Calculated properties

compound  space group  system  method  remark  result  lab value
R-Nb$_{2}$O$_{5}$  -  -  GLLB-SC  -  theoretical smallest valence-to-conduction band gap at the same k-point 5.112 eV  Nb2O5 (orthorhombic, Pbam): band gap 3.5 eV
lead hafnium titanium oxide (Pb$_{2}$HfTiO$_{6}$)  I4/m  under biaxial strain of -1.6% in the (001) plane  PBE  -  mean atomic volume 13 Å³/atom  -
potassium copper mercury iodide (KCuHgI$_{4}$)  P222  -  PBE  -  minimum optical phonon frequency ω$_{min}$ at the Γ point (imaginary modes negative) 25.71 1/cm  -
CaCu2O2  I41/amd  -0.8% uniaxial strain along [110]  r2SCAN  -  strain averaged over the two transverse directions 0.221 %  -
indium sulfide (InS)  -  isolated sheet, uniaxial strain of -2.4% parallel to the shortest primitive vector  r2SCAN  -  conduction-band effective mass 0.27 mₑ  -
In$_{6}$P$_{5}$As  P3m1  -  r2SCAN+rVV10  -  conduction-band effective mass 0.05 mₑ  -
Ga$_{2}$InAs$_{2}$Sb  Imm2  under biaxial strain of +2% in the (001) plane  PET-OMat-S (machine-learned potential)  -  mean atomic volume 28 Å³/atom  -
MgSe  F-43m  on the lattice of MgS  PET-OMat-S (machine-learned potential)  -  G$_{VRH}$ 8.60 GPa; E$_{Hill}$ 24.94 GPa; elastic stiffness coefficient c$_{11}$ 86.56 GPa; elastic stiffness coefficient c$_{12}$ 79.31 GPa; elastic stiffness coefficient c$_{44}$ 15.14 GPa; Poisson's ratio (Hill) 0.449  -
Hg$_{2}$STe  P4/mmm  -  r2SCAN  -  mean atomic volume 25 Å³/atom  -
Ge$_{3}$Zr$_{2}$TiO$_{9}$  Amm2  -  PBEsol  without LO-TO splitting  highest optical phonon frequency at Γ 781 1/cm  -
Mn$_{5}$Pt$_{3}$Ni$_{2}$ intermetallic  P4/mmm  -  PET-OMat-S (machine-learned potential)  -  K$_{0}$ 147 GPa  -
ScCu$_{2}$ intermetallic  I4/mmm  under biaxial strain of -1.6% in the (001) plane  PBE  -  mean atomic volume 15 Å³/atom  -
indium sodium oxide (InNa$_{7}$O$_{4}$)  C2/m  -  PBE  -  mean atomic volume 21 Å³/atom  -
Sn4Se5S3  Cm  +4.5% uniaxial strain along [001]  PBE+D3(BJ)  -  distance from S to its farthest first-shell neighbor 2.619 Å; strain averaged over the two transverse directions -0.373 %  -
Sn$_{3}$C$_{2}$Ge  I$\bar{4}$m2  -1% [110] uniaxial strain  PBEsol  -  a 3.783 Å; c-axis lattice parameter 16.29 Å; mass per unit volume 6.450 g cm⁻³; mean distance to the closest neighbouring atom 2.284 Å; minimum first-shell distance around C 2.225 Å; distance from C to its farthest first-shell neighbor 2.244 Å  -
ZrWSeTe$_{3}$  P3m1  -0.75% [1$\bar{1}$00] uniaxial strain  rev-vdW-DF2  -  a 3.638 Å; c-axis lattice parameter 13.77 Å; mass per unit volume 7.711 g cm⁻³; mean distance to the closest neighbouring atom 2.748 Å; minimum first-shell distance around Te 2.752 Å; distance from Te to its farthest first-shell neighbor 2.917 Å  -